When V3C(010) surface (space group Pnma) (16.4 Å thick) is calculated with HSE06 (remark: doubtful: it includes the strain energy of another functional's geometry), the specific surface energy is 3.13 J m⁻². We ran r²SCAN on a neutral missing S atom (site 2 of 5) in Hf2TiV2S10 (space group P-3m1) (vs. pure elements, 45 atoms/cell) (remark: doubtful: it includes the strain energy of another functional's geometry) and found that its defect formation enthalpy ΔHf is 1.92 eV. We ran PBEsol on Ti2PtSi2 (space group P4/mbm) and found that its C33 is 226.4 GPa, its C44 is 125.0 GPa, its Voigt-Reuss-Hill Poisson ratio ν_VRH is 0.258, its polycrystalline longitudinal sound velocity is 6.372 km s⁻¹, its polycrystalline transverse sound velocity is 3.639 km s⁻¹ and its elastic-constant Debye temperature TD is 493.9 K. When Sc on the Ca site in CaAl4 (space group I4/mmm) (substituted fraction x = 1/9) is calculated with PBEsol, the DOS near EF (about ±0.4 eV) is 0.421 states/eV per atom. When Cd2SnPbP4 (space group I-4) is calculated with PET-MAD-S 1.6 (machine-learned potential), the mean atomic volume is 26.2 Å³ per atom. We ran r²SCAN on the (100) surface of YRhNiB2C (space group I-4m2) (7.2 Å film) and found that its specific surface energy is 2.35 J m⁻². When Ag on the Zn site in ZnInPS (space group R3m) (substituted fraction x = 1/7) is calculated with MACE-MPA-0 (machine-learned potential), the ΔE_sub is 0.92 eV. When the (311) surface of L12 TiPt3 (space group Pm-3m) (7.1 Å film) is calculated with r²SCAN, the specific surface energy is 2.32 J m⁻². We ran r2SCAN+D3(BJ)-ATM on C on the N site (next to 1 Al and 3 Ga) in Ga3AlN4 (space group Pmm2) (substituted fraction x = 1/16) and found that its ΔE_sub is 4.11 eV. We ran r2SCAN50 on a neutral missing Ag atom (4-fold site) in weberite-type Ag2CoAlF7 (44 atoms/cell) (remark: doubtful) and found that its calculated widest DOS gap near the Fermi level EF is 4.289 eV. When a neutral Al interstitial in RuAl5 (space group I4/mcm) (supercell size: 24 atoms, chemical potential limit: Ru-rich) is calculated with LDA (remark: doubtful: it includes the strain energy of another functional's geometry), the defect formation enthalpy ΔHf is 1.11 eV. We ran LDA on the (001) surface of Mg2YAu (space group Cmcm) (12.0 Å film) (remark: doubtful: it includes the strain energy of another functional's geometry) and found that its specific surface energy is 1.14 J m⁻². We ran PBEsol on vanadium on the Fe site in LiLa2FeO6 (space group R-3) (substituted fraction x = 1/4) (remark: not the ground state) and found that its calculated widest DOS gap near the Fermi level EF is 0.707 eV and its calculated electronic gap between occupied and empty levels is 0.707 eV. When Zr4N3 (space group Cmmm) is calculated with WC, the DOS near EF (about ±0.4 eV) is 0.403 states/eV per atom. When Ge6SnSe8 (space group R-3) is calculated with LDA, the electron effective mass is 0.81 m0. When an isolated sheet of VPtSe4 is calculated with r²SCAN, the largest local spin magnetic moment μ_spin is 1.285 μB. When S on the Se site in calcium selenate (space group Cmce) (substituted fraction x = 1/4) is calculated with HSE06, the calculated widest DOS gap near the Fermi level EF is 5.968 eV and the calculated electronic gap between occupied and empty levels is 5.968 eV. When I on the Se site in Ge2S3Se (space group Cm) (substituted fraction x = 1/6) is calculated with r2SCAN+D3(BJ), the lattice parameter a is 10.77 Å, the lattice parameter b is 5.951 Å, the lattice constant c is 6.074 Å, the ⟨d⟩ from the doped site to its 2 NNs is 2.742 Å and the change in average atomic volume is 2.091 %. We ran r²SCAN on Cs2LaRuO6 (space group I4/mmm) and found that its lattice parameter a is 6.130 Å, its lattice constant c is 8.667 Å, its volumetric mass density is 6.137 g cm⁻³, its average nearest-neighbour interatomic distance is 2.187 Å and its average distance between Cs and its 12 nearest neighbours is 3.077 Å. When Ag on the Ti site in TiNb3C2As2 (space group P3m1) (substituted fraction x = 1/4) is calculated with r2SCAN+rVV10, the ΔE_sub is 5.27 eV. We ran PBEsol on Al substituting for Si in Ag4Si (space group Cc) (1 in 6) and found that its ΔE_sub is 0.04 eV. When the (100) surface of TlHfS2Cl (space group P21/m) (16.0 Å film) is calculated with r²SCAN, the E_vac − E_VBM is 5.91 eV. When Mg5CuO6 (space group C2/m) is calculated with r²SCAN, the lattice parameter a is 5.244 Å, the lattice parameter b is 8.795 Å and the lattice constant c is 5.248 Å. When the (10-10) surface of Co3AuSn2 (space group P-3m1) (3.7 Å film) is calculated with PBEsol+DMFT, the largest lasting magnetic moment of any d shell in the paramagnetic regime is 1.613 μB, the largest instantaneous d-shell moment m_inst is 1.869 μB and the ratio of the quasiparticle effective mass to the band mass is 5.931. We ran BLYP on a neutral missing Zr atom (8-fold site) in Zr3SiO8 (space group I-42m) (vs. pure elements, 24 atoms/cell) (remark: doubtful: it includes the strain energy of another functional's geometry) and found that its defect formation enthalpy ΔHf is 16.45 eV. When Nb2WMo (space group Fm-3m) is calculated with r²SCAN, the mean atomic volume is 16.8 Å³ per atom. When BaZrIr (space group P4/nmm) is calculated with r2SCAN+SOC, the calculated band gap is 0.00 eV. We ran HSE06 on InAl4PAs4 (space group Cm) and found that its calculated band gap is 1.98 eV. We ran HSE06 on a neutral missing Sb atom (next to 1 Au, 1 Co and 2 Sb) in Co3AuSb12 (space group R-3) (vs. pure elements, 32 atoms/cell) (remark: doubtful: it includes the strain energy of another functional's geometry) and found that its defect formation enthalpy ΔHf is 1.72 eV. We ran r2SCAN+rVV10 on a neutral Mn vacancy (site 2 of 2) in Na2MnSiSe4 (space group P-4) (32-atom cell, from the pure elements) (remark: doubtful: it includes the strain energy of another functional's geometry) and found that its defect formation enthalpy ΔHf is 3.07 eV. When In2AlAs2Sb (space group I-4m2) is calculated with r²SCAN, the electron effective mass is 0.04 m0. We ran TASK on neutral O in an interstitial position in CaCuAs (space group P-6m2) (24 atoms/cell) and found that its DOS near EF (about ±0.4 eV) is 0.195 states/eV per atom.